{"compound": "NbPtSi", "space_group": "Pnma", "method": "the bands' velocities (r2SCAN, with PBEsol's spin-orbit correction)", "r2SCAN plasma energy including any spin-orbit correction [eV]": 2.51}